crystal & space group & method & remark & formation energy [eV per atom] & experimental value \\
\hline
Nb2MnFeIr2Al2 & P-4m2 & PBEsol & - & -0.55 & - \\
HfZr$_{3}$Co$_{4}$Ni$_{4}$In$_{4}$ & P-43m & PBEsol & - & -0.35 & - \\
TlSe-type InGaTe$_{2}$ & - & MS-PBEl & - & -0.26 & - \\
SnSi$_{4}$Ge$_{5}$ & Imm2 & PBEsol & - & 0.06 & - \\
Co2Cu7Sn3 & P3m1 & SevenNet-0 (machine-learned potential) & - & 0.06 & - \\
TaIrCoCu & F-43m & vdW-DF-cx & - & -0.26 & - \\
MgNi$_{2}$Si$_{3}$ & I4/mmm & r2SCAN & - & -0.30 & - \\
In$_{2}$TeSe & Fmmm & MACE-MPA-0 (machine-learned potential) & - & -0.38 & - \\
MoGe & Pnma & PBEsol & - & -0.11 & - \\
La$_{3}$CuPbS$_{7}$ & P6$_{3}$ & r2SCAN & - & -1.71 & - \\
Pb$_{2}$MgSSe$_{2}$ & I4mm & HSE06 & doubtful: it includes the strain energy of another functional's geometry & -0.81 & - \\
rocksalt HgS & Fm-3m & vdW-DF3-opt1 & - & -0.12 & HgS (P3121): formation enthalpy -58.2 kJ/mol (298 K, red form) \\
Zr$_{4}$GeCdC$_{2}$ & P-6m2 & PET-MAD-S 1.6 (machine-learned potential) & - & -0.81 & - \\
In$_{3}$AlAs$_{4}$ & R-3m & PBEsol & - & -0.10 & - \\
Y3PdNiCuIn3 & P-6 & HSE06 & - & -0.71 & - \\
HfPtSSe$_{3}$ & Pm & LDA & doubtful: it includes the strain energy of another functional's geometry & -0.86 & - \\
In$_{2}$BPAs$_{2}$ & Pm & r2SCAN+rVV10 & doubtful: it includes the strain energy of another functional's geometry & -0.01 & - \\
CoIn$_{2}$Si$_{2}$ & C2/m & r2SCAN & - & 0.10 & - \\
Sn$_{2}$CdHgTe$_{4}$ & P2/m & r2SCAN & - & -0.22 & - \\
Sc$_{4}$IrCu$_{3}$ & P4/mmm & HSE06 & - & -0.52 & - \\
MnFe5In4 & P4/mmm & OFR2 & doubtful: it includes the strain energy of another functional's geometry & 0.26 & - \\
Mn$_{2}$CuAl$_{2}$Ga & I4/mmm & PBEsol & - & -0.20 & - \\
V$_{2}$W$_{4}$C$_{3}$N$_{3}$ & P3m1 & r2SCAN+rVV10 & - & -0.50 & - \\
Ag$_{2}$InSn & P2$_{1}$/m & rMS-RPBEl & doubtful: it includes the strain energy of another functional's geometry & 0.01 & - \\
PbZn$_{3}$Se$_{3}$Te & Imm2 & r2SCAN & - & -0.59 & - \\
InGaSe$_{2}$ & Fd-3m & PET-OMat-S (machine-learned potential) & - & -0.41 & - \\
LaAuCuGa$_{2}$ & P4/nmm & OFR2 & doubtful: it includes the strain energy of another functional's geometry & -0.60 & - \\
SrHfSb & I4/mmm & LDA & doubtful: it includes the strain energy of another functional's geometry & -0.65 & - \\
TiNiCu & Cmcm & PBEsol & - & -0.26 & - \\
Y$_{2}$Ni$_{3}$AlGe$_{4}$ & P-4m2 & AM05 & doubtful: it includes the strain energy of another functional's geometry & -0.73 & - \\
MoPtCo6 & P4/mmm & OFR2 & - & 0.03 & - \\
Au2SnBi & P3m1 & r2SCAN+D3(BJ) & doubtful: it includes the strain energy of another functional's geometry & -0.07 & - \\